Q: What does rev-vdW-DF2 give for the reaction RhCl(CO)2* → Rh(CO)2* + Cl* on Rh(111)?
A: The r(Rh···Cl) of the scissile bond in the transition structure is 3.29 Å, the magnitude of the TS imaginary frequency with the slab atoms held fixed is 77 1/cm, the net QTAIM charge on the adsorbate in the transition state is -0.58 e and the zero-point energy contribution to the forward activation barrier is -0.01 eV.

Q: What does rev-vdW-DF2 give for dissociation of adsorbed RhCl into adsorbed Rh and adsorbed Cl on Si-terminated RhSi(011) with the MnP structure (b < a < c setting)?
A: The r(Rh···Cl) of the scissile bond in the transition structure is 2.38 Å, the magnitude of the TS imaginary frequency with the slab atoms held fixed is 53 1/cm, the net QTAIM charge on the adsorbate in the transition state is -0.88 e and the zero-point energy contribution to the forward activation barrier is -0.01 eV.

Task: estimate the rev-vdW-DF2 result for the reaction Al(CH3)3* + RhCl(CO)2* → Al(CH3)3Cl* + Rh(CO)2* on the Al/Rh-terminated RhAl(110) surface.
Answer: r(Rh···Cl) of the scissile bond in the transition structure 3.00 Å, forming Al-Cl bond distance at the TS 3.36 Å, magnitude of the TS imaginary frequency with the slab atoms held fixed 33 1/cm, net QTAIM charge on the adsorbate in the transition state -1.25 e and zero-point energy contribution to the forward activation barrier -0.01 eV